With HISS, we obtain for C substituting for O, with H added, near the a-HfO2/a-InGa3Zn2O8 interface (6.8 Å from interface 2 on the amorphous InGa3Zn2O8 side) (remark: one site in one model; a metastable level in HSE06; includes a wider rearrangement of the stack; the same calculation in HSE06 missed its lab check) a Fermi level above the amorphous InGa3Zn2O8 VBM at which charge states +2 and +1 have equal formation energy of 1.95 eV and a Fermi level above the amorphous InGa3Zn2O8 VBM at which charge states 0 and -1 have equal formation energy of 2.43 eV. With DFT (r2SCAN), we obtain for N substituting for O, with H added, near the a-Al2O3/a-InGa3Zn2O8 interface (6.3 Å from interface 1 on the amorphous InGa3Zn2O8 side) (remark: one site in one model; a metastable level in HSE06; the glass itself may hold the carrier; the same calculation in HSE06 missed its lab check) a Fermi level above the amorphous InGa3Zn2O8 VBM at which charge states +1 and 0 have equal formation energy of 0.91 eV.